First-principles data

r2SCAN predicts that Ta segregated at the Σ3 (112)[1-10] symmetric tilt grain boundary in fcc Ir (one solute atom per 0.72 nm²) (remark: this method missed its lab check) has a min E_seg vs. substitutional solute in bulk Ir (E_seg < 0: segregation favored) of 0.17 eV.